Calculated properties

The vacancy–N complex (V_Zn–N_O) in monoclinic IGZO (#10) (cations ordered, O site, first shell of 2 Ga + 2 Zn with mean distance 1.99 Å, m_tot = 1 μB at q = +2 and 2 μB at q = +1, metastable (not lowest-energy) state at q = +2) was studied in DD-r2SCAN (remark: the same atoms are lower as another defect; the carrier changes its orbital on the way; from an extrapolated curve; such barriers missed their lab check, and real ones can be far lower), where its electron capture barrier E_b (classical, CCD, initial charge state q = +2) equals 0.04 eV and its classical activation energy for hole capture at charge +1, from the CC diagram equals 0.00 eV.